Simulation summary

* yttrium carbodiimide [C2/m]: DFT-r2SCAN large-polaron binding energy for holes 222 meV, electron polaron binding energy (Fröhlich model) 162 meV
* Ra₂PbO₄ [I4/mmm]: DFT-r2SCAN per-axis rms displacement of Ra atoms from equilibrium at 0 K 0.034 Å, per-axis rms displacement of Pb atoms from equilibrium at 0 K 0.027 Å, per-axis rms displacement of O atoms from equilibrium at 0 K 0.069 Å